Simulation summary

Formula & Symmetry & Theory & Nearest-neighbour Pa–N distance [Å] & Sn–Sn nearest-neighbor distance [Å] \\
\hline
SnPaN & P4/nmm, No. 129 & DFT-r2SCAN & 2.29 & 3.08 \\